Calculated properties

Sc4InN5 (Immm) by r2SCAN → mean electron mass 0.34 m_e